LDA predicts that TaIrCo₄ (space group F-43m, No. 216) (-0.75% biaxial strain in the (001) plane) (remark: doubtful) has a magnetocrystalline anisotropy K per atom (K > 0 for an easy axis) of -0.006 meV/atom, a magneto-crystalline anisotropy energy (MAE) per volume (positive values favour an easy axis) of -0.089 MJ/m³, an atomic orbital magnetic moment (most magnetic element) of 0.038 μB, a strain energy of 1.893 meV/atom and a mean in-plane stress σ∥ (positive = tensile) of -3.754 GPa.